Within r²SCAN ΔSCF on r²SCAN+rVV10 geometries, a surface Zr atom (bonded to 6 O, and to F of the adsorbate; 1.6 Å below the adsorbate-free surface's top heavy atom; one of 3 alike) beside the adsorbed product of the step WF5* → WF4* + F* (earlier: WF6 dissociates at its bond to F) on bare monoclinic ZrO2(-111) (coverage 0.75 per nm²) (remark: its lab check passed, but had no case like this; the product may have lower forms; less sure for a transition metal in a compound) is found to have a Zr 3d5/2 core-level shift with respect to the substrate line of 0.31 eV, an initial-state term of ΔE_B(Zr 3d5/2) relative to the substrate line of 0.18 eV and a Zr 3d5/2 XPS shift due to final-state effects, measured from the substrate's own peak of 0.13 eV.